First-principles data

Crystal & Symmetry & Method & Result \\
\hline
CsCl-type PuRu & - & r2SCAN & 11 component of the elastic stiffness tensor in Voigt notation 145 GPa; 12 component of the elastic stiffness tensor in Voigt notation 116 GPa; 44 component of the elastic stiffness tensor in Voigt notation 27.8 GPa \\
Al1 Ga2 Te3 & No. 12 & r2SCAN+rVV10 & 11 component of the elastic stiffness tensor in Voigt notation 27.2 GPa; 12 component of the elastic stiffness tensor in Voigt notation 16.8 GPa; 13 component of the elastic stiffness tensor in Voigt notation 11.6 GPa; 22 component of the elastic stiffness tensor in Voigt notation 76.3 GPa; 23 component of the elastic stiffness tensor in Voigt notation 9.7 GPa; 33 component of the elastic stiffness tensor in Voigt notation 58.2 GPa \\